formula, case, functional, minimum Cl(molecule)–Ru(surface) distance [Å], minimum Al(molecule)–Ru(surface) distance [Å], precursor Al height above the top non-hydrogen atom of the undisturbed layer [Å], net molecular charge in the adsorbed state (Bader partitioning) [e]
bare Ru(0001), "AlCl3 adsorbed on a full inhibitor layer of butanethiol (bound by BuSH → C4H9S* + ½ H2; 5.7 per nm²), less one molecule per cell,, 1.57 nm² cell", r2SCAN+rVV10, 2.55, 2.48, -4.6, -0.18